Simulation summary

[r2SCAN meta-GGA] CdTe (space group F-43m), under uniaxial tension along [221], all other stress components relaxed: shortest Cd–Te bond length at peak stress among bonds present in the unstrained crystal = 2.82 Å, maximum Cd–Te bond length at peak stress (bonds as defined in the unstrained crystal) = 3.10 Å